Computed values

Task: estimate the transition-state theory on ωB97M-V//r2SCAN+rVV10 result for tricarbonyl(trimethylenemethane)ruthenium adsorbed on a full inhibitor layer of 2,2,6,6-tetramethyl-3,5-heptanedione (enol) (bound by Hthd + OH* → C11H19O2* + H2O; 1.4 per nm²), less one molecule per cell, on amorphous SiO2 with 4.1×10¹⁴ OH/cm² (surface cell area 1.45 nm²) (remark: not checked against measurements; one patch of a glass that a learned potential made; the slab has a lower form; with estimated vibrations).
Answer: Arrhenius activation energy of molecular desorption (250 °C) 0.77 eV, log10 of the rate constant of molecular desorption in s⁻¹ (150 °C) 8.4, log10 of the rate constant of molecular desorption in s⁻¹ (250 °C) 10.2 and log10 of the rate constant of molecular desorption in s⁻¹ (350 °C) 11.3